DFT results

When a Zn atom (neighbours O at 1.97, 2.00 and 2.01 Å; H at 1.67 Å; nearest metal Zn at 3.29 Å; 1.67 Å from the defect) at an O vacancy holding two H (charge 0; as two H on metals; the missing O was bonded to 3 In and 1 Zn; nearest metals In at 2.1 Å, In at 2.1 Å, Zn at 2.3 Å, In at 2.5 Å and Zn at 2.9 Å) in amorphous oxide with a metal composition of In:Ga:Zn = 3:1:1 is calculated with r2SCAN ΔSCF (remark: not checked against measurements; a learned potential made the glass), the Zn 2p BE shift vs. mean Zn BE of the defect-free film is -0.03 eV. When a Zn atom (with a share of the trapped electrons; neighbours O at 1.93, 1.99 and 2.00 Å; nearest metal Zn at 2.43 Å; 2.31 Å from the defect) at interstitial H (charge -1; as a hydroxyl; nearest metals Zn at 2.0 Å, Zn at 2.3 Å, Zn at 2.5 Å, Zn at 2.5 Å and Zn at 2.8 Å) in a-In-Zn-O (cation ratio In:Zn = 1:5) is calculated with HSE06 ΔSCF on r2SCAN geometries (remark: not checked against measurements; a learned potential made the glass; it may ionize in a larger cell; metals trap two of the electrons, and in HSE06 such forms are almost never as stable as charge +1; without the cell's charged background, about 0.2 eV higher per unit of positive charge), the Zn 2p BE shift vs. mean Zn BE of the defect-free film is -0.30 eV. When a Zn atom (neighbours O at 1.97, 2.02, 2.04 and 2.11 Å; nearest metal In at 3.12 Å) in amorphous In-Zn oxide (In:Zn = 5:1) (defect-free, quenched sample 5) is calculated with r2SCAN ΔSCF (remark: not checked against measurements; a learned potential made the glass), the Zn 2p BE shift vs. mean Zn BE of the defect-free film is 0.46 eV. We ran HSE06 ΔSCF on r2SCAN geometries on a Zn atom (with a share of the trapped electrons; neighbours O at 2.01, 2.01 and 2.12 Å; nearest metal Zn at 2.42 Å; 4.44 Å from the defect) at interstitial H (charge -1; as a hydroxyl; nearest metals Zn at 2.5 Å, Ga at 2.7 Å, Zn at 2.7 Å, In at 2.9 Å and In at 2.9 Å) in amorphous oxide with a metal composition of In:Ga:Zn = 2:1:3 (remark: not checked against measurements; a learned potential made the glass; it may ionize in a larger cell; metals trap two of the electrons, and in HSE06 such forms are almost never as stable as charge +1; includes a lasting rearrangement of the glass; without the cell's charged background, about 0.2 eV higher per unit of positive charge) and found that its Zn 2p BE shift vs. mean Zn BE of the defect-free film is 0.27 eV.